First-principles data

- Co(CH3C(O)CHC(CH2)O)(acac)2 adsorbed on Al/Co-terminated CoAl(110), acac: acetylacetonate: rev-vdW-DF2 (remark: close to its periodic image, so may depend on the cell's size) net Bader charge on the adsorbate -4.01 e, work function change on adsorption (one adsorbate per 1.6 nm²) -1.31 eV, highest harmonic wavenumber of the adsorbate 3090 cm-1
- clean Cu(111), reaction Hf(NMe2)4 → C8H23HfN4* + H* (by C-H scission; Hf(NMe2)4 = tetrakis(dimethylamido)hafnium) at a full inhibitor layer of methanesulfonic acid (bound by MeSO3H → CH3SO3* + ½ H2; 5.4 per nm²), less one molecule per cell,, in-plane cell area 1.48 nm²: rev-vdW-DF2//r2SCAN+rVV10 (remark: not checked against measurements; an unconfirmed saddle; the inhibitors move aside, over an unknown barrier; the reference layer relaxed to a lower form) transition-state energy (relative to the separated reactants) -0.65 eV, activation barrier (from the adsorbed state) 0.44 eV
- Si-I, interstitial Re (Re<sub>i</sub>), in the q = +1 charge state: r2SCAN meta-GGA (remark: such values missed their lab check; one k-point can split like atoms by about 0.3 eV; the frozen core may make Si's shifts 10 to 20% too large) initial-state Si 2p binding-energy shift from the perfect crystal (mean over 4 atoms 2.4 Å from the defect's centre) 0.84 eV, initial-state Si 2p binding-energy shift from the perfect crystal (mean over 6 atoms 2.7 Å from the defect's centre) 0.47 eV, initial-state Si 2p binding-energy shift from the perfect crystal (mean over 5 atoms 4.5 Å from the defect's centre) 0.30 eV
- clean Si<sub>0.5</sub>Ge<sub>0.5</sub>(100)-p(2×2) with buckled dimers, Cl atom (in ClMoO2; bonded to Mo) of reacted MoO2Cl2 (split into ClMoO2 (on Ge and Si) and Cl (on Si)), coverage 0.82 × 10¹⁴ cm⁻²: r2SCAN ΔSCF on r2SCAN+rVV10 geometries (remark: its lab check passed, but had no case like this; one random arrangement of the alloy; other products may be lower; less sure, as electrons probably drifted into a level that the hole pulls down) core-level Cl 2p3/2 binding energy (from the vacuum level of the adsorbate-free surface, calibrated to one measured line) 204.00 eV
- F-terminated α-Al<sub>2</sub>O<sub>3</sub>(0001) (15.3 F/nm²), reaction Al(NMe2)3* → Al vacancy + Al(NMe2)3(g) at a top Al atom (originally bonded to 3 O and 3 F), 1.37 nm² slab cell: r2SCAN+rVV10 (remark: not checked against measurements; the last uptake includes an O atom's return to its site) desorption energy of the etch product 1.12 eV
- Si substituting for Ti at the coincidence interface of C54 TiSi2(001) with Ti-terminated TiN(111), one antisite atom per 1.38 nm², matched at 7:19 surface cells, rotated by 4.2°, TiN strained by -3.1% and -3.6%, with a the shortest axis and c the longest: RPBE (remark: not checked against measurements; an idealized interface, with no sites tried inside the TiN; the host has moments that may be an artifact; the interface was relaxed in a higher electronic state) segregation energy from a substitutional site in bulk TiSi2 (negative if bound) (most stable site) -3.09 eV
- HfI<sub>4</sub> on Ir(111) precovered with 0.25 ML O in fcc sites, (2×2) cell, coverage 0.98 per nm², reacted: split into HfI3 (on Ir and O) and I (on Ir), 1 Hf-I bond opened: rev-vdW-DF2 (remark: not checked against measurements; other products may be lower) reactive adsorption energy from the gas (negative if exothermic) -4.61 eV
- cleavage of adsorbed RhO(hfac) into surface-bound RhO and hexafluoroacetylacetonate fragments on Rh(111), hfac: hexafluoroacetylacetonate: rev-vdW-DF2 (remark: this method missed its lab check) activation barrier from the adsorbed reactant 0.76 eV
- yttrium and scandium co-doped monoclinic Hf<sub>0.5</sub>Zr<sub>0.5</sub>O<sub>2</sub> (P21/c) on 6.25% and 6.25% of cation sites respectively, with 3.12% of O sites vacant for charge compensation, zero external stress, random alloy modelled by one Hf<sub>14</sub>Zr<sub>14</sub>Y<sub>2</sub>Sc<sub>2</sub>O<sub>62</sub> SQS: DFT-LDA (remark: not checked against measurements) mean optical permittivity 4.98
- wurtzite GaN, complex of a substitutional B impurity at the Ga site and the N vacancy (B<sub>Ga</sub>–V<sub>N</sub>), charge +1, atom: N with 1 B at 1.53 Å and 3 Ga at 2.03 to 2.04 Å, 1.5 Å from the defect: HSE06 ΔSCF on r2SCAN geometries (remark: such values missed their lab check) core-level N 1s binding-energy shift (relative to the perfect crystal) 0.92 eV
- HfO<sub>2</sub> (monoclinic, (001) orientation) on SiO<sub>2</sub> (amorphous), Hf atom (bonded to 6 O at 1.92 to 2.20 Å; 5.3 Å from the defect's centre; 1.2 Å into the monoclinic HfO2 from the interface) at interstitial H (charge +1; 1.5 Å into the amorphous SiO2 from the interface) in a stack: r2SCAN ΔSCF on HSE06 geometries (remark: atoms' shifts narrowly missed their lab check; one small model of the interface; the frozen core made Hf's shifts 21% too large in test molecules) core-level Hf 4f binding-energy shift (relative to the same atom without the defect) 0.23 eV
- isolated system of one neutral oxygen atom and one neutral osmium atom, lowest-lying state found, rV(r)/(Z_1Z_2) in atomic units: scalar-relativistic r2SCAN (remark: not checked against measurements) screening function (0.2 Å apart) 0.217, screening function (0.25 Å apart) 0.166, screening function (0.3 Å apart) 0.129, screening function (0.35 Å apart) 0.101, screening function (0.4 Å apart) 0.0793, screening function (0.45 Å apart) 0.0634
- sphalerite-structure AlN:Dy (33.3 at.% of cations), zero external stress, random alloy modelled by one Al<sub>32</sub>Dy<sub>16</sub>N<sub>48</sub> SQS: r2SCAN+rVV10 (remark: the same calculation in HSE06 missed its lab check; 4f levels left out) calculated band gap (counting any defect levels) 2.99 eV
- amorphous SiO<sub>2</sub> with 4.1 OH groups/nm², Si atom (in Cl3Si2; bonded to Si, and to 3 O of the surface) of the adsorbed product of the step O-H* + (O)2Si(SiCl3)Cl* → (O)3Si(SiCl3)* + HCl (earlier: Si2Cl6 binds at O-H and loses Cl as HCl, then the grafted group loses Cl as HCl to another O-H; SiCl3 = trichlorosilyl), coverage 0.69 × 10¹⁴ cm⁻²: r2SCAN ΔSCF on r2SCAN+rVV10 geometries (remark: its lab check passed, but had no case like this; one small patch, and a learned potential made the glass; the surface is metastable, as it has a lower form; the product may have lower forms) core-level Si 2p3/2 binding energy (from the vacuum level of the adsorbate-free surface, calibrated to one measured line) 108.75 eV, core-level Si 2p3/2 binding-energy shift (relative to the substrate's own line) -0.11 eV, initial-state part of the Si 2p3/2 shift (relative to the substrate's own line) 0.32 eV, final-state (screening) part of the Si 2p3/2 shift (relative to the substrate's own line) -0.43 eV
- clean W(110), reaction Hf(NEtMe)4 → C12H31HfN4* + H* (by C-H scission; Hf(NEtMe)4 = tetrakis(ethylmethylamido)hafnium) at a full inhibitor layer of ethanol (bound by EtOH → C2H5O* + ½ H2; 6.7 per nm²), in-plane cell area 1.48 nm²: optB88-vdW//r2SCAN+rVV10 (remark: not checked against measurements; an unconfirmed saddle; the inhibitors move aside, over an unknown barrier) transition-state energy (relative to the separated reactants) 1.72 eV, activation barrier (from the adsorbed state) 2.72 eV, shift of the transition-state energy by the inhibitor (inhibited less uninhibited surface, each at its best site) 4.44 eV
- clean Ru(0001), reaction Ru(EtCp)(dmpd) → C14H19Ru* + H* (by C-H scission; Ru(EtCp)(dmpd) = (2,4-dimethylpentadienyl)(ethylcyclopentadienyl)ruthenium) at a full inhibitor layer of acetylacetone (enol) (bound by Hacac → C5H7O2* + ½ H2; 2.5 per nm²), in-plane cell area 1.57 nm²: r2SCAN+rVV10 (remark: not checked against measurements; the inhibitors move aside, over an unknown barrier) transition-state energy (relative to the separated reactants) 0.75 eV, activation barrier (from the adsorbed state) 1.73 eV, shift of the transition-state energy by the inhibitor (inhibited less uninhibited surface, each at its best site) 2.40 eV, reaction energy (from the separated reactants to the adsorbed products) 0.33 eV